{"formula": "Ba2PtCuZn6", "sg": "R-3m", "xc": "DFT (r2SCAN)", "hyperbolic bandwidth [eV]": 0.00, "mean ε2 over 800–2500 nm (interband only, no Drude term)": 43}
{"formula": "NaSrI3", "sg": "P-6", "xc": "r²SCAN+rVV10", "E_form [eV/atom]": -1.65}